We ran RPBE on a periodically ordered alloy containing 1 C_Ga per 8 Ga lattice sites in GaAs (space group F4̄3m) (F4̄3m Ga₇CAs₈ simulation cell, zero net charge) and found that its average cell edge a reduced to the host unit cell is 5.699 Å.
When a periodically ordered alloy containing 1 B_Al per 8 Al lattice sites in AlN (space group P6₃mc) (wurtzite-type, modeled with an uncharged Al₇BN₈ cell in space group P3m1) is calculated with DFT-PBEsol, the average cell edge a reduced to the host unit cell is 3.055 Å and the average c-axis length normalized to the host unit cell is 4.870 Å.
When an ordered alloy with Sc on 1 of 4 Ga sites in GaN (space group P63mc) (wurtzite structure, neutral Ga3ScN4 cell of symmetry P3m1, Sc fills whole (0001) planes) is calculated with RPBE, the average cell edge a reduced to the host unit cell is 3.316 Å and the average c-axis length normalized to the host unit cell is 5.368 Å.
When a periodically ordered alloy containing 1 As_Si per 16 Si lattice sites in Si (space group Fd3̄m) (F4̄3m Si₁₅As simulation cell, zero net charge) is calculated with RPBE, the average cell edge a reduced to the host unit cell is 5.506 Å.